Simulation summary

| compound | functional | TO phonon frequency at Γ [1/cm] | measured |
|---|---|---|---|
| rock-salt barium selenide | PET-MAD, harmonic, on a structure that the potential relaxed and DFT didn't | 109 | zone-centre TO phonon = 100 cm⁻¹ |